Within LAK on r²SCAN geometries, heavily doped GaSb (F-43m) with 1.56% substitution of Sb by O ([O] = 2.7×10²⁰ cm⁻³) (neutral dopant array, unrelaxed cell (undoped r2SCAN+rVV10 lattice), site symmetry 3m, SOC off) (remark: not checked against measurements; another form is close in energy, and other methods may prefer it; the conduction band edge is ill-defined) is found to have a shift on doping of the fourth-lowest level into which the conduction band edge splits of 0.318 eV and a percentage spectral weight of the fourth-lowest split CBM level of 12 %.